First-principles data

DD-PBE0 on HSE06 geometries run on hafnia (Pca21), complex of Hf-site Si and an O vacancy, charge +1, spin 1/2, on the O site with 4 Hf at a mean 2.18 Å, about C1 symmetry, nucleus: Hf with 7 O at 2.06 to 2.24 Å, 3.77 Å from the atom with the most spin (remark: the electron may be partly the host's own) finished: local spin population from Voronoi analysis = 0.005 electrons
DD-PBE0 on HSE06 geometries run on diamond cubic silicon, complex of substitutional B and substitutional Se, charge 0, spin 1/2, about Cs symmetry, nucleus: Si with 4 Si at 2.36 Å, 8.07 Å from the atom with the most spin, mean of 2 alike (remark: probably depends on the cell's size) finished: local spin population from Voronoi analysis = 0.005 electrons